intermetallic CoCu4In (F-43m, cubic) | r²SCAN (remark: doubtful: the cells may be in different spin or electronic states, so their differences needn't come from the stated change) | D_calc: 9.007 g/cm³ | average nearest-neighbor distance: 2.538 Å | shortest bond length from In to its first coordination sphere: 2.824 Å | longest In–X distance (X = first-shell neighbor): 2.948 Å
TiPt2S3Se3 (R3, rhombohedral) | r2SCAN+rVV10 | D_calc: 6.791 g/cm³ | average nearest-neighbor distance: 2.433 Å | a-axis lattice constant: 6.151 Å | unit-cell edge length c: 17.27 Å | average nearest-neighbor distance at the 6-coordinate Pt site: 2.459 Å